DFT results

OsZrAs(10-10) (space group P-62m, hexagonal), d_slab = 5.7 Å
functional: DFT (r2SCAN)
surface energy: 2.1 J/m^2

YIrO4 (space group P21/c)
functional: hybrid DFT (HSE06)
calculated electronic band gap: 0.0 eV